Simulation summary

Formula; Symmetry; System; Theory; Calculated Eg^dir [eV]
ordered In0.5Ga0.5S0.5Se0.5; #160; sheet, 4-layer-thick film; PBE+D3(BJ); 0.453
YAl3N4; C2/m; (100) surface, 19.8 Å film; HSE06@PBE; 2.212